First-principles data

clean strained Si(001)-(2×1), ε_∥ = +1.5%, reaction SiH2Cl2(g) → SiHCl2* + H* (dissociative adsorption) at the two atoms of one dimer (bare Si and bare Si), cell cross-section 2.44 nm² parallel to the surface by transition-state theory on r2SCAN+rVV10 (remark: this method missed its lab check on barriers) → log10 r (r in s⁻¹ per free site), from the gas phase at 1 Torr and 400 °C 2.8, log10 r (r in s⁻¹ per free site), from the gas phase at 1 Torr and 600 °C 2.5, log10 r (r in s⁻¹ per free site), from the gas phase at 1 Torr and 800 °C 2.3, log10 r (r in s⁻¹ per free site), from the gas phase at 1 Torr and 1000 °C 2.3, base-10 logarithm of the rate constant (s⁻¹) at 400 °C, with the adsorbed state as the initial state 11.2, base-10 logarithm of the rate constant (s⁻¹) at 600 °C, with the adsorbed state as the initial state 11.4
clean Si₀.₅Ge₀.₅(001)-(2×1) at the in-plane lattice constant of Si (−2.0% strain), reaction AsH3(g) → AsH2* + H* (dissociative adsorption; AsH2 goes to the Ge atom and H to the Si atom) at the two atoms of one dimer (bare Si and bare Ge), cell cross-section 2.36 nm² parallel to the surface by transition-state theory on RPBE//r2SCAN+rVV10 (remark: r2SCAN+rVV10 missed its lab check on barriers; a higher saddle may lie on the way; one random arrangement of the alloy) → log10 r (r in s⁻¹ per free site), from the gas phase at 1 Torr and 400 °C -1.9, log10 r (r in s⁻¹ per free site), from the gas phase at 1 Torr and 600 °C -0.7, log10 r (r in s⁻¹ per free site), from the gas phase at 1 Torr and 800 °C 0.1, log10 r (r in s⁻¹ per free site), from the gas phase at 1 Torr and 1000 °C 0.7
low-cristobalite SiO₂(101) carrying 4.9 single silanol (≡Si–OH) sites per nm², etch step (*O)3SiCl + HF(g) → (*O)2SiClF + *OH (HF breaking the Si-O back bond), computational cell spanning 1.63 nm² in the surface plane by transition-state theory on r2SCAN+rVV10 (remark: this method missed its lab check on barriers) → log₁₀ of the barrier-crossing rate (s⁻¹ per free site) from the gas phase at 250 °C and 1 Torr -6.4, log₁₀ of the barrier-crossing rate (s⁻¹ per free site) from the gas phase at 600 °C and 1 Torr -2.8, log10 of the forward rate constant (s⁻¹) at 25 °C, starting from the adsorbed reactant -13.3, log10 of the forward rate constant (s⁻¹) at 250 °C, starting from the adsorbed reactant -2.3, log10 of the forward rate constant (s⁻¹) at 600 °C, starting from the adsorbed reactant 3.5